Compound	Symmetry	System	Functional	Remark	Result
orthorhombic Cr1 Cu3 Se2 Te2	#35	-	MACE-MPA-0 (machine-learned potential)	-	formation energy -0.22 eV per atom
orthorhombic Au1 Pd1 Rh1 Zr1	#47	-	r2SCAN	-	lowest optical phonon at the zone centre (negative if imaginary) 113.4 cm⁻¹
Cs2SrMnI5Br	I4mm	-	HSEsol	-	highest zone-centre vibration of the computed cell 171.1 cm⁻¹; largest spin moment on one atom 4.608 μB
orthorhombic Al1 N6 Sc2 Y3	#65	-	EV93	-	hole mass (harmonic mean over directions) 0.387 m_e
hexagonal Au1 Ir1 O2	#194	-	PBEsol on HSE06 bands + SOC	-	electron mobility at 300 K (mean over directions) 130.6 cm²/(V s); electron mobility at 300 K (in the basal plane) 128.1 cm²/(V s); electron mobility at 300 K (along c) 135.6 cm²/(V s)
tetragonal Al1 Be1 In1 Se4	#82	-	PBEsol	-	hole mass (harmonic mean over directions) 0.334 m_e; shear modulus (Hill average) 26.08 GPa; Young's modulus (Hill average) 65.07 GPa; elastic constant C11 65.68 GPa; elastic constant C12 31.68 GPa
tetragonal ordered Zn2Sn0.5Si0.5O4	#82	-	r²SCAN+D3(BJ)-ATM	-	calculated band gap 2.38 eV
tetragonal ordered Sn0.125Si0.875	#121	biaxially strained by -3% in the (001) plane, cell otherwise fixed	MACE-MPA-0 (machine-learned potential)	-	energy relative to the unstrained cell 23.59 meV/atom; mean in-plane stress, positive in tension -5.991 GPa
rhombohedral As4 B2 Ga3 Sb1	#160	-	PET-MAD-S 1.6 (machine-learned potential)	-	shear modulus (Hill average) 49.00 GPa; Young's modulus (Hill average) 121.6 GPa; elastic constant C11 138.6 GPa; elastic constant C12 38.50 GPa; elastic constant C13 42.83 GPa; elastic constant C33 184.3 GPa
hexagonal Ca1 La3	#187	-	AM05	-	density of states within about 0.2 eV of the Fermi level 1.675 states/eV per atom
RbLiPdF6	P312	-	SevenNet-0 (machine-learned potential)	-	volume 16.9 Å³ per atom
tetragonal Ag2 Al1 Cu1	#123	-	r2SCAN	-	density 8.403 g/cm³; mean distance from Ag to its 12 nearest neighbours 2.781 Å
tetragonal Ga4 Mn1 Re3 Si4	#107	-	r2SCAN	-	volume 13.3 Å³ per atom
monoclinic Nb1 Zn1	#11	-	PET-MAD-S 1.6 (machine-learned potential)	without LO-TO splitting	highest zone-center phonon 248 cm⁻¹
LaZn3Ge	I4mm	-	BEEF-vdW	-	volume 20.1 Å³ per atom
trigonal ordered HfS0.5Se0.5Te	#156	-	rVV10	-	density of states within about 0.2 eV of the Fermi level 0.198 states/eV per atom; shear modulus (Hill average) 19.63 GPa; Young's modulus (Hill average) 48.93 GPa; elastic constant C11 90.69 GPa; elastic constant C12 19.85 GPa; elastic constant C13 13.24 GPa
orthorhombic Hf1 Li2 Rb2 Se4	#21	-	PBEsol	-	bulk modulus 17 GPa
monoclinic Ag1 Au2 Co1 In2	#5	-	r2SCAN	not the ground state	magnetic moment 0.35 μB per atom
TaNb3AsBi3	Pmm2	-1.2% uniaxial strain along [010]	r2SCAN	-	lattice constant a 3.708 Å; lattice constant b 3.679 Å; lattice constant c 12.68 Å; density 11.15 g/cm³; mean distance to the nearest neighbour 2.778 Å; shortest distance from Ta to its first shell of neighbours 2.844 Å
tetragonal Cs2 F5 Mo1 O1	#107	-	LDA	-	volume 18.2 Å³ per atom
trigonal Al1 Ni4 Zn1 Zr2	#164	-	HSEsol	-	calculated band gap 0.00 eV
rhombohedral Co1 F6 Ga1	#148	-	HSE06	-	largest spin moment on one atom 3.344 μB
Fr2K2OBr2	I4/mmm	-	r²SCAN+D3(BJ)-ATM	-	static dielectric constant 6.9
orthorhombic ZrMo2O8	-	uniaxially strained by +1% along [001]	HSE06	-	calculated smallest direct gap 4.798 eV